Simulation summary

[HSE06 on r2SCAN+rVV10 geometries] pair of scandium atoms replacing aluminum at the 180-degree domain wall on (21-30) in wurtzite AlN, IDB* inversion domain boundary, kinks every 2½ unit cells, wall step by motion of these kinks, defect charge 0, positions (0.333, 0.667, 0) and (-0.333, 0.333, -0.5) in units of the nonpolar parent's lattice vectors, 1 defect per 82 Å² of wall (remark: not checked against measurements): binding energy to the wall (positive if they attract) = 0.134 eV, size of its energy difference between the two domains = 0.000 eV
[r2SCAN+rVV10] hafnium substituted on the zirconium site at the 180° domain wall on (010) in ferroelectric Pca2_1 Hf0.5Zr0.5O2, for a defect in the 0 charge state at (0.5, 0, 0.5) of the nonpolar parent cell, one per 53 Å² of Pbca-like wall, tetragonal distortion inverted, polar layers in registry, cation layers alternating along c (remark: not checked against measurements): binding energy to the wall (positive if they attract) = 0.005 eV, size of its energy difference between the two domains = 0.000 eV
[LDA on r2SCAN+rVV10 geometries] V_O at the 180° (010) domain wall in orthorhombic Pca2_1 HfO2, defect with charge 0 at (0.25, 0.75, 0.25) of the nonpolar parent unit cell, 3-coordinate oxygen site, one per 53 Å² of a Pbca-like wall that reverses the tetragonal pattern and keeps the polar layers in register (remark: not checked against measurements): binding energy to the wall (positive if they attract) = 0.016 eV, size of its energy difference between the two domains = 0.001 eV
[PBEsol on r2SCAN+rVV10 geometries] substitutional Hf on the Ti site at the 180° domain wall lying in the (100) plane of tetragonal PbTiO3, film lattice parameters a and b pinned to SrTiO3, defect charge 0, on site (0.5, 0.5, 0.5) of the non-polar prototype cell, one defect in every 65 Å² of wall plane (remark: not checked against measurements): binding energy to the wall (positive if they attract) = 0.071 eV, size of its energy difference between the two domains = 0.000 eV
[r2SCAN+rVV10] substitutional Mg on the Ti site at the 180° domain wall lying in the (100) plane of tetragonal PbTiO3, film lattice parameters a and b pinned to SrTiO3, defect charge -2, on site (0.5, 0.5, 0.5) of the non-polar prototype cell, one defect in every 65 Å² of wall plane (remark: not checked against measurements; uncorrected for its images' field, which can attract the wall): binding energy to the wall (positive if they attract) = 0.186 eV, size of its energy difference between the two domains = 0.001 eV
[HSE06 on r2SCAN+rVV10 geometries] lanthanum substituted on the hafnium site at the 180° domain wall on (100) in ferroelectric Pca2_1 HfO2, tetragonal order retained and polar layers in registry across the DW, defect charge -1, site (0, 0, 0) of the nonpolar reference cell, 1 defect/51 Å² of DW (remark: not checked against measurements; the wall slides freely from some places; the fixed cell favours places midway through a step; uncorrected for its images' field, which can attract the wall): binding energy to the wall (positive if they attract) = 0.169 eV
[r2SCAN on r2SCAN+rVV10 geometries] AlN (wurtzite, V_Al + O_N pair at the 180° DW, wall plane (21-30)), IDB* inversion domain boundary, kinks every 2½ unit cells, wall step by motion of these kinks, defect charge -2, positions (0.333, 0.667, 0) and (-0.333, 0.333, 0) in units of the nonpolar parent's lattice vectors, 1 defect per 82 Å² of wall (remark: not checked against measurements; uncorrected for its images' field, which can attract the wall): binding energy to the wall (positive if they attract) = 0.556 eV, size of its energy difference between the two domains = 0.000 eV
[HSE06 on r2SCAN+rVV10 geometries] Sc_Ga–V_N pair at the 180° (10-10) DW in wurtzite-phase GaN, zigzag-type inversion domain wall (IDB*), charge +1, defect occupying (0.333, 0.667, 0) and (0.333, 0.667, -0.5) of the non-polar reference cell, one per 99 Å² of wall (remark: not checked against measurements; uncorrected for its images' field, which can attract the wall): binding energy to the wall (positive if they attract) = 0.417 eV, size of its energy difference between the two domains = 0.007 eV
[PBEsol on r2SCAN+rVV10 geometries] tetragonal PbTiO3:Fe (Fe_Ti at a head-to-tail 90° DW, wall plane (101)), one defect per 89 Å² of domain wall, in charge state -1, at reduced coordinates (0.5, 0.5, 0.5) of the nonpolar parent cell (remark: not checked against measurements; the periodic cell distorts the wall's potential step; uncorrected for its images' field, which can attract the wall): binding energy to the wall (positive if they attract) = 0.039 eV, size of its energy difference between the two domains = 0.003 eV
[r2SCAN on r2SCAN+rVV10 geometries] hafnium substituted on the zirconium site at the 180° domain wall on (100) in ferroelectric Pca2_1 ZrO2, tetragonal order retained and polar layers in registry across the DW, defect charge 0, site (0, 0, 0) of the nonpolar reference cell, 1 defect/51 Å² of DW (remark: not checked against measurements; the fixed cell favours places midway through a step): binding energy to the wall (positive if they attract) = -0.003 eV
[r2SCAN+rVV10] Al in place of Zr at the 180° domain wall on (010) in polar orthorhombic (Pca21) ZrO2, with the tetragonal pattern kept and the polar layers in register, charge -1, defect at (0, 0, 0) of the non-polar parent's cell, one defect per 54 Å² of wall (remark: not checked against measurements; the wall slides freely from some places; uncorrected for its images' field, which can attract the wall): binding energy to the wall (positive if they attract) = 0.431 eV
[PBEsol on r2SCAN+rVV10 geometries] V in place of Nb at the 180° domain wall on (11-20) in R3c LiNbO3, the Y wall, charge 0, defect at (0.5, 0.5, 0.5) of the non-polar parent's rhombohedral cell, one defect per 82 Å² of wall (remark: not checked against measurements): binding energy to the wall (positive if they attract) = 0.005 eV, size of its energy difference between the two domains = 0.000 eV
[LDA on r2SCAN+rVV10 geometries] C replacing N at the 180° (11-20) DW in wurtzite-phase AlN, IDB in the armchair configuration, defect charge q = -1, DW area of 107 Å² per defect (remark: not checked against measurements; uncorrected for its images' field, which can attract the wall): binding energy to the wall (positive if they attract) = -0.008 eV, size of its energy difference between the two domains = 0.000 eV
[r2SCAN on r2SCAN+rVV10 geometries] polar orthorhombic Pca2₁ Hf0.5Zr0.5O2 with La on an Hf site paired with a vacant O site at the 180° domain wall on (100), tetragonal pattern: kept, polar layers: in register, cation order: alternating planes along c, defect charge: +1, positions in nonpolar parent cell: (0, 0, 0) and (0.25, -0.25, -0.25), O site coordination: 3, wall area per defect: 51 Å² (remark: not checked against measurements; the wall slides freely from some places; the fixed cell favours places midway through a step; the wall is held partway through a step, so it depends on the defects' spacing; uncorrected for its images' field, which can attract the wall): binding energy to the wall (positive if they attract) = 0.293 eV